First-principles data

Calculations on diplatinum silicide (Pt2Si) in Fm-3m, no. 225 with DFT-PBE yield a lowest optical phonon at the zone centre (negative if imaginary) of 154.1 cm⁻¹.

With Stillinger-Weber (force field), we obtain for a 2D form of tungsten telluride (WTe2) (+3% in-plane biaxial strain) a lowest optical phonon at the zone centre (negative if imaginary) of 111.5 cm⁻¹.

With SevenNet-0 (machine-learned potential), we obtain for KLaZr2O6 in Amm2, no. 38 a lowest optical phonon at the zone centre (negative if imaginary) of -28.31 cm⁻¹.

With MACE-MPA-0 (machine-learned potential), we obtain for Ca2ZrHfO6 in R3m, no. 160 a lowest optical phonon at the zone centre (negative if imaginary) of -199.5 cm⁻¹.

Calculations on KScTi2O6 in Pmm2, no. 25 with SevenNet-l3i5 (machine-learned potential) yield a lowest optical phonon at the zone centre (negative if imaginary) of -59.04 cm⁻¹.

With PET-MAD-S 1.6 (machine-learned potential), we obtain for zinc-blende SiGe (under biaxial strain of -0.8% in the (110) plane) a lowest optical phonon at the zone centre (negative if imaginary) of 413.2 cm⁻¹.

Calculations on Rb2Cs2Se3S3 in Cm with DFT-PBE yield a lowest optical phonon at the zone centre (negative if imaginary) of 30.24 cm⁻¹.

With DFT-PBE, we obtain for disodium oxide (Na2O) in Pn-3m, no. 224 a lowest optical phonon at the zone centre (negative if imaginary) of 34.27 cm⁻¹.

With PET-MAD-S 1.6 (machine-learned potential), we obtain for CdZn6Se3Te4 in R3m a lowest optical phonon at the zone centre (negative if imaginary) of 22.78 cm⁻¹.

Calculations on β-Sn3N4 in P63/m (+3% biaxial strain in the (0001) plane, other dimensions held) with PET-MAD-S 1.6 (machine-learned potential) yield a lowest optical phonon at the zone centre (negative if imaginary) of 62.40 cm⁻¹.

Calculations on Pt3Pd5Ge8 in Pm with MACE-MPA-0 (machine-learned potential) yield a lowest optical phonon at the zone centre (negative if imaginary) of 45.57 cm⁻¹.

Calculations on AgLiS in Cmcm, no. 63 with MACE-MPA-0+D3(BJ) (machine-learned potential) yield a lowest optical phonon at the zone centre (negative if imaginary) of 36.26 cm⁻¹.

Calculations on Pb2HfZrO6 in Fm-3m with DFT-r2SCAN yield a lowest optical phonon at the zone centre (negative if imaginary) of -175.4 cm⁻¹.

With MACE-MPA-0+D3(BJ) (machine-learned potential), we obtain for Mo2Se3Te in P3m1, no. 156 a lowest optical phonon at the zone centre (negative if imaginary) of 20.91 cm⁻¹.

Calculations on Ca3In in Fm-3m, no. 225 (under biaxial strain of -0.75% in the (111) plane) with CHGNet 0.3.0 (machine-learned potential) yield a lowest optical phonon at the zone centre (negative if imaginary) of 76.79 cm⁻¹.

With MACE-MPA-0 (machine-learned potential), we obtain for Li2PtOsO6 in R-3, no. 148 a lowest optical phonon at the zone centre (negative if imaginary) of 137.3 cm⁻¹.

With MACE-MPA-0 (machine-learned potential), we obtain for BiMn2VO7 in Cm, no. 8 a lowest optical phonon at the zone centre (negative if imaginary) of 41.09 cm⁻¹.

Calculations on TaWS4 in P-6m2 with PBE+D3(BJ) yield a lowest optical phonon at the zone centre (negative if imaginary) of 25.50 cm⁻¹.

Calculations on barium tin oxide (BaSnO3) in Pm-3m, no. 221 (lattice fixed to that of SrSnO3) with PW91 yield a lowest optical phonon at the zone centre (negative if imaginary) of 136.8 cm⁻¹.

With PET-MAD-S 1.6+D3(BJ) (machine-learned potential), we obtain for Ruddlesden-Popper Sr2TiO4 in I4/mmm (+0.75% biaxial strain in the (100) plane) a lowest optical phonon at the zone centre (negative if imaginary) of 119.2 cm⁻¹.

With DFT-PBEsol, we obtain for chalcopyrite lithium indium telluride (under biaxial strain of +3% in the (001) plane) a lowest optical phonon at the zone centre (negative if imaginary) of 38.47 cm⁻¹.

Calculations on tetragonal bismuthyl chloride (+1.5% axial strain in the [110] direction) with MACE-MPA-0+D3(BJ) (machine-learned potential) yield a lowest optical phonon at the zone centre (negative if imaginary) of 66.13 cm⁻¹.

With DFT-PBEsol, we obtain for Co2Ni3Si10 in I4/mmm a lowest optical phonon at the zone centre (negative if imaginary) of 99.67 cm⁻¹.

Calculations on a 2D form of InAlO3 (lattice fixed to that of GaAlO3) with DFT-PBEsol yield a lowest optical phonon at the zone centre (negative if imaginary) of -39.77 cm⁻¹.

With DFT-PBEsol, we obtain for GaAlSb2 in R3m a lowest optical phonon at the zone centre (negative if imaginary) of 44.06 cm⁻¹.

Calculations on Cd2SeTe in P3m1, no. 156 with PBE+D3(BJ) yield a lowest optical phonon at the zone centre (negative if imaginary) of 25.29 cm⁻¹.

With PET-OMat-S (machine-learned potential), we obtain for TlAlSSe in R3m a lowest optical phonon at the zone centre (negative if imaginary) of 37.94 cm⁻¹.

Calculations on K2AgSb in Cmcm, no. 63 with DFT-PBE yield a lowest optical phonon at the zone centre (negative if imaginary) of 53.56 cm⁻¹.

With DFT-PBE, we obtain for NaLaHf2O6 in P4/mmm, no. 123 a lowest optical phonon at the zone centre (negative if imaginary) of -76.22 cm⁻¹.

Calculations on FeCoPd2 in Fm-3m, no. 225 with EAM (force field) yield a lowest optical phonon at the zone centre (negative if imaginary) of 163.5 cm⁻¹.

Calculations on GaAl2Sb3 in I-4m2, no. 119 with DFT (LDA) yield a lowest optical phonon at the zone centre (negative if imaginary) of 56.66 cm⁻¹.

With DFT-PBEsol, we obtain for CoNiAl2 in P4/mmm, no. 123 (under biaxial strain of -1.2% in the (100) plane) a lowest optical phonon at the zone centre (negative if imaginary) of 190.3 cm⁻¹.